Computed values

r2SCAN+rVV10 run on CdO in Fm-3m, (100) surface finished: ionization energy = 5.0 eV
r²SCAN run on Ir6BeSn5B in P-62m finished: formation enthalpy = -0.4 eV atom⁻¹
r2SCAN+rVV10 run on Cs2TeF6 in P6_3mc finished: formation enthalpy = -2.7 eV atom⁻¹
HSE run on MoO2Br2 in Cc finished: calculated E_g (direct) = 2.21 eV